DFT results

crystal & case & method & remark & result \\
\hline
single Co adatom on one layer of pseudomorphic Rh on Cu(111) & - & r²SCAN+rVV10 & not checked against measurements; the slab's magnetism may be an artefact; the added element's arrangement is assumed & lowest hopping diffusion barrier 0.075 eV \\
single Cd atom on free-standing ML 1H-WS$_2$ with an in-plane S divacancy, both vacancies in the top face at adjacent sites & adsorption geometry, approach from the underside & r²SCAN+rVV10 & - & Bader charge of Cd 0.09 e; atomic moment of cadmium by Hirshfeld analysis 0.00 Bohr magnetons; N↑ − N↓ 0.0 Bohr magnetons; minimum Cd–S separation 3.39 Å \\